| formula | symmetry | system | method | remark | result | lab value |
|---|---|---|---|---|---|---|
| Au3In | - | (100) thin film, about 7 Å thick, with Co for the outermost Au | GGA-PBE | - | density of states within about 0.2 eV of the Fermi level 1.490 states/eV per atom; spin polarisation near the Fermi level -70.49 %; largest spin moment on one atom 1.774 μB | - |
| GeGaSbTe4 | R3m | isolated sheet, 1 layer | rev-vdW-DF2 | doubtful | work function 5.04 eV | - |
| ordered Al0.125In0.125Ga0.75As | Pm | - | LDA | - | volume 23.0 Å³/atom | - |
| trigonal SbI3 | - | - | PBE+D3(BJ) | - | energy of formation -0.67 eV/atom | formation enthalpy -100 kJ/mol (298 K) |
| (100)-oriented ThOSe surface | P4/nmm | 4.0 Å film | r²SCAN | - | ionization energy 6.31 eV | - |
| ordered Hf0.5Zr1.5CSi | Pm | - | r²SCAN | doubtful: the cell and its end members may not have kept one structure | energy of mixing from Zr2CSi and Hf2CSi in the Pmc21 structure -0.017 meV/atom | - |
| (101)-oriented CuO surface | P42/mmc | 10.1 Å film | GGA-PBE | - | work function 5.47 eV | CuO (C2/c): work function 5.34 eV (photoemission) |
| ordered GaSe0.75S0.25 | P3m1 | - | r2SCAN+D3(BJ) | - | lattice constant a 3.710 Å; lattice constant c 31.84 Å | - |
| Si3Ge2Sn | P3m1 | - | GGA-PBEsol | without LO-TO splitting | top optical phonon 442 cm-1 | - |
| Pd2InSb | Pmn21 | (100) surface, 7.9 Å film | GGA-PBE | - | theoretical band gap 0.00 eV | - |
| antiperovskite Ca3NSb | - | - | GGA-PBE | - | lattice constant a 4.873 Å; density 3.673 g/cm³; mean distance to the nearest neighbour 2.639 Å; mean distance from Sb to its 12 nearest neighbours 3.446 Å | a = 4.854 Å (cubic antiperovskite) |
| In3Al2P2As3 | Cm | - | GGA-PBEsol | - | bulk modulus 67 GPa | - |
| Sn2SiGeO8 | C2 | - | HSEsol | - | theoretical band gap 4.35 eV | - |
| beta-Si3N4 | - | Al_Si defect, 1 in 12 | GGA-PBEsol | doubtful: it includes the strain energy of another functional's geometry | substitution energy 1.45 eV | - |
| PtPdTe4 | P21/c | neutral Ar_i defect, 24-atom cell | r²SCAN | - | theoretical gap between filled and empty levels 0.000 eV | - |
| TiGeSi | Fdd2 | - | r²SCAN | - | energy of formation -0.44 eV/atom | - |